Calculated properties

According to DFT (r2SCAN), ZrTiPdCu (space group P4mm) has an electrons per atom (filled shells, Zr 4d) of 3.2, a band centre from the Fermi level (filled shells, Zr 4d) of -1.64 eV, an electrons per atom (filled shells, Ti 3d) of 2.8, a band centre from the Fermi level (filled shells, Ti 3d) of -1.49 eV, an electrons per atom (filled shells, Pd 4d) of 9.3 and a band centre from the Fermi level (filled shells, Pd 4d) of -3.55 eV. According to DFT (r2SCAN), Ca₃Mg₂Zn₇ (space group R3̄m, rhombohedral) has an interband ε2 (0.5 eV) of 79, an interband ε2 (0.75 eV) of 51, an interband ε2 (1 eV) of 43, an interband ε2 (1.25 eV) of 30, an interband ε2 (1.5 eV) of 23 and an interband ε2 (2 eV) of 13. According to DFT (r2SCAN), MnCu₃ (space group I4/mmm, tetragonal) has an absorption of a small sphere in water (400 to 700 nm) of 20 μm²/μm³ and an absorption of a small sphere in water (700 to 1350 nm) of 6.0 μm²/μm³. At the DFT (r2SCAN) level, Ca₃MnP₃ (space group Imm2, orthorhombic) shows a magnetic moment of 0.57 μB/atom. According to DFT (r2SCAN), MnFe₂SnC (space group C2/m, monoclinic) has a states at the Fermi level per eV per atom of its element (Mn 3d) of 0.25, a states at the Fermi level per eV per atom of its element (Fe 3d) of 0.46, a states at the Fermi level per eV per atom of its element (Sn 5s) of 0.023, a states at the Fermi level per eV per atom of its element (Sn 5p) of 0.12 and a states at the Fermi level per eV per atom of its element (C 2p) of 0.054. At the r2SCAN+U level, MnNb4O12 (space group P1) shows a mean Bader basin volume (Mn) of 6.7 Å³, a mean Bader basin volume (Nb) of 9.3 Å³ and a mean Bader basin volume (O) of 14.0 Å³. At the r2SCAN+rVV10 level, FrBiMgTe₃ (space group P2₁/m, monoclinic) shows a field gradient Vzz (Fr) of -9.13 ×10²¹ V/m², a field gradient's asymmetry (Fr) of 0.82, a field gradient Vzz (Bi) of -8.90 ×10²¹ V/m², a field gradient's asymmetry (Bi) of 0.02, a quadrupole coupling size (Bi) of 90.8 MHz and a highest NQR line (Bi) of 15.1 MHz. According to DFT (r2SCAN), YRh₂B (space group P6₂22, hexagonal) has a formation energy of -0.78 eV/atom. According to DFT (r2SCAN), CaCu₂Sb₂ (space group I4/mmm, tetragonal) has an interband ε2 (3 eV) of 14 and an interband ε2 (5 eV) of 6.5. At the DFT (r2SCAN) level, Mn₃N (space group Amm2, orthorhombic) shows a magnetic moment of 0.00 μB/atom. According to DFT (r2SCAN), RhNb₃(PO₄)₆ (space group R3, rhombohedral) has an electrons per atom (filled shells, O 2p) of 5.0 and a band centre from the valence band top (filled shells, O 2p) of -4.42 eV. At the DFT (r2SCAN) level, Zr6CoNi (space group I4/mmm) shows a resistivity times mean free path along worst axis of 25.0 ×10⁻¹⁶ Ω m² and a spin polarisation of current of -3 %. At the r2SCAN+U level, MgZnNiTi₃O₉ (space group P3, trigonal) shows an electron mass (in the ab plane) of 6.3 m_e. According to r2SCAN+rVV10, Sr₄AsNTe (space group Cmcm, orthorhombic) has a gap slope with pressure of -68.8 meV/GPa, a computed gap slope with log volume of 3.19 eV, a computed least direct gap slope with log volume of 3.05 eV and a hydrostatic bulk modulus of 46.4 GPa. At the DFT (r2SCAN) level, BaCa₃Cu (space group Pm3̄m, cubic) shows a formation energy of -0.01 eV/atom. At the r2SCAN+rVV10 shifted to the HSE06 gap level, K₂Np₂VS₆ (space group C2/m, monoclinic) shows a refractive index at 589 nm (perpendicular to the ab plane) of 2.18, a refractive index at 589 nm (along a) of 3.20 and a refractive index at 589 nm (along b) of 3.27.